DFT results

crystal, case, theory, remark, result
a-InGaZnO4 model prepared by cooling at 3 K/ps, "Ga atom (bonded to 4 O at 1.84 to 1.93 Å) (the lower in coupling of 2 such), defect-free, quenched sample 4", r2SCAN with semicore states, such values missed their lab check; a learned potential made the glass, ⁷¹Ga C_Q -17.5 MHz
amorphous In-Ga oxide (In:Ga = 1:5), "Ga atom (bonded to 4 O; 2.55 Å from the defect) at interstitial H (charge +1; as a hydroxyl; nearest metals Ga at 2.3 Å, Ga at 2.4 Å, Ga at 2.5 Å, In at 3.1 Å and In at 3.2 Å)", HSE06 on r2SCAN geometries, such values missed their lab check; a learned potential made the glass, ⁷¹Ga C_Q -14.1 MHz
amorphous In-Ga oxide (In:Ga = 1:1), "Ga atom (bonded to 5 O; 3.19 Å from the defect) at an O vacancy holding two H (charge 0; as two H on metals; the missing O was bonded to 2 In and 1 Ga; nearest metals Ga at 1.9 Å, In at 2.1 Å, In at 2.2 Å, Ga at 3.6 Å and In at 3.7 Å)", LAK on r2SCAN geometries, such values missed their lab check; a learned potential made the glass, ⁷¹Ga C_Q 10.2 MHz
Ga2O3 in the amorphous phase, "Ga atom (bonded to 4 O at 1.85 to 1.90 Å) (the higher in coupling of 2 such), defect-free, quenched sample 2", r2SCAN with semicore states, "such values missed their lab check; a learned potential made the glass; the sign means little, as η is near 1", ⁷¹Ga C_Q 18.7 MHz
amorphous In-Ga-Zn oxide (In:Ga:Zn = 1:1:2), "Ga atom (bonded to 4 O; 3.93 Å from the defect) at interstitial H (charge +1; as a hydroxyl; nearest metals In at 2.5 Å, Zn at 2.5 Å, Zn at 2.5 Å, Ga at 2.9 Å and In at 3.2 Å)", r²SCAN, such values missed their lab check; a learned potential made the glass, ⁷¹Ga C_Q 12.8 MHz; η (EFG) 0.74
a-InGaZnO (In:Ga:Zn = 2:1:3), "Ga atom (bonded to 4 O; 2.76 Å from the defect) at interstitial H (charge -1; as a hydroxyl; nearest metals Ga at 2.4 Å, Zn at 2.5 Å, Zn at 2.5 Å, In at 2.5 Å and Zn at 2.6 Å)", LAK on r2SCAN geometries, "such values missed their lab check; a learned potential made the glass; it may ionize in a larger cell; metals trap two of the electrons, and in HSE06 such forms are almost never as stable as charge +1; includes a lasting rearrangement of the glass", ⁷¹Ga C_Q 18.2 MHz
non-crystalline Ga-Zn oxide of metal composition Ga:Zn = 1:1, "Ga atom (neighbours O at 1.80, 1.82, 1.83 and 1.88 Å; nearest metal Ga at 2.90 Å; 2.25 Å from the defect) at interstitial H (charge +1; as a hydroxyl; nearest metals Ga at 2.2 Å, Zn at 2.4 Å, Zn at 2.5 Å, Zn at 2.6 Å and Ga at 2.7 Å)", HSE06 on r2SCAN geometries, such values missed their lab check; a learned potential made the glass, ⁷¹Ga C_Q -13.5 MHz; η (EFG) 0.50
a-InGaZnO (In:Ga:Zn = 1:3:2), "Ga atom (bonded to 5 O at 1.85 to 2.11 Å), defect-free, quenched sample 3", r²SCAN, "such values missed their lab check; a learned potential made the glass; the sign means little, as η is near 1", ⁷¹Ga C_Q 14.6 MHz; η (EFG) 0.90
non-crystalline Ga-Zn oxide of metal composition Ga:Zn = 5:1, "Ga atom (bonded to 5 O; 3.27 Å from the defect) at an O vacancy holding one H (charge -1; as H on metal; the missing O was bonded to 3 Ga; nearest metals Ga at 1.6 Å, Ga at 1.8 Å, Ga at 2.1 Å, Ga at 3.4 Å and Ga at 3.4 Å)", r²SCAN, "such values missed their lab check; a learned potential made the glass; metals trap two of the electrons, and in HSE06 such forms are almost never as stable as charge +1; the sign means little, as η is near 1", ⁷¹Ga C_Q -12.1 MHz; η (EFG) 0.97
non-crystalline In-Ga oxide of metal composition In:Ga = 1:2, "Ga atom (bonded to 4 O and 1 H; to 5 O without the defect; 1.82 Å from the defect) at an O vacancy holding one H (charge +1; as H on metal; the missing O was bonded to 4 Ga; nearest metals Ga at 1.8 Å, Ga at 2.0 Å, Ga at 2.2 Å, Ga at 2.2 Å and Ga at 3.3 Å)", HSE06 on r2SCAN geometries, such values missed their lab check; a learned potential made the glass, ⁷¹Ga C_Q -15.5 MHz
a-InGaZnO (In:Ga:Zn = 1:2:1), "Ga atom (bonded to 4 O; 3.41 Å from the defect) at an O vacancy (charge +2; the missing O was bonded to 3 Ga; nearest metals Ga at 2.5 Å, Ga at 2.7 Å, Ga at 3.3 Å, Zn at 3.3 Å and Zn at 3.4 Å)", r²SCAN, such values missed their lab check; a learned potential made the glass; includes a lasting rearrangement of the glass, ⁷¹Ga C_Q -21.7 MHz; η (EFG) 0.40
non-crystalline Ga-Zn oxide of metal composition Ga:Zn = 2:1, "Ga atom (bonded to 5 O at 1.87 to 2.25 Å), defect-free, quenched sample 2", r2SCAN with semicore states, such values missed their lab check; a learned potential made the glass, ⁷¹Ga C_Q 11.4 MHz
non-crystalline Ga-Zn oxide of metal composition Ga:Zn = 1:2, "Ga atom (bonded to 4 O; 2.53 Å from the defect) at an O vacancy (charge +2; the missing O was bonded to 1 Ga and 2 Zn; nearest metals Zn at 2.1 Å, Ga at 2.5 Å, Zn at 2.5 Å, Ga at 2.6 Å and Ga at 3.7 Å)", LAK on r2SCAN geometries, "such values missed their lab check; a learned potential made the glass; the sign means little, as η is near 1", ⁷¹Ga C_Q -20.3 MHz
amorphous In-Ga oxide (In:Ga = 3:1), "Ga atom (bonded to 4 O; 2.84 Å from the defect) at an O vacancy holding two H (charge +2; as one H on metal and a hydroxyl; the missing O was bonded to 1 In and 2 Ga; nearest metals In at 1.8 Å, Ga at 1.8 Å, Ga at 2.7 Å, Ga at 2.9 Å and Ga at 3.5 Å)", HSE06 on r2SCAN geometries, such values missed their lab check; a learned potential made the glass, ⁷¹Ga C_Q 12.1 MHz
non-crystalline Ga-Zn oxide of metal composition Ga:Zn = 1:5, "Ga atom (bonded to 4 O; 3.97 Å from the defect) at an O vacancy holding one H (charge -1; as H on metal; the missing O was bonded to 4 Zn; nearest metals Zn at 1.8 Å, Zn at 1.8 Å, Zn at 2.2 Å, Zn at 2.7 Å and Zn at 3.3 Å)", r²SCAN, "such values missed their lab check; a learned potential made the glass; metals trap two of the electrons, and in HSE06 such forms are almost never as stable as charge +1", ⁷¹Ga C_Q -16.8 MHz; η (EFG) 0.12
a-InGaZnO (In:Ga:Zn = 1:4:1), "Ga atom (bonded to 4 O; to 5 O without the defect; 2.37 Å from the defect) at an O vacancy holding two H (charge +2; as one H on metal and a hydroxyl; the missing O was bonded to 3 Ga; nearest metals Ga at 1.8 Å, Ga at 2.4 Å, Ga at 2.8 Å, Ga at 2.9 Å and Ga at 3.1 Å)", r²SCAN, such values missed their lab check; a learned potential made the glass, ⁷¹Ga C_Q -22.0 MHz; η (EFG) 0.77
a-InGaZnO (In:Ga:Zn = 3:1:1), "Ga atom (bonded to 4 O at 1.80 to 1.89 Å), defect-free, quenched sample 4", LAK on r2SCAN geometries, such values missed their lab check; a learned potential made the glass, ⁷¹Ga C_Q -24.2 MHz
amorphous In-Ga-Zn oxide (In:Ga:Zn = 4:1:1), "Ga atom (bonded to 5 O; 3.42 Å from the defect) at an O vacancy (charge 0; the missing O was bonded to 3 In and 1 Zn; nearest metals In at 1.7 Å, In at 2.1 Å, Zn at 2.3 Å, In at 2.4 Å and Zn at 3.3 Å)", LAK on r2SCAN geometries, "such values missed their lab check; a learned potential made the glass; it may ionize in a larger cell; the sign means little, as η is near 1", ⁷¹Ga C_Q 12.3 MHz